Calculated properties

Calculations on PdCoNiRhO6 in R3 with GGA-PBEsol yield a maximum local spin moment of 1.252 Bohr magnetons and a mixing energy relative to PdCo₂RhO₆ and PdNi₂RhO₆ in the R3 structure of -15.99 meV per atom.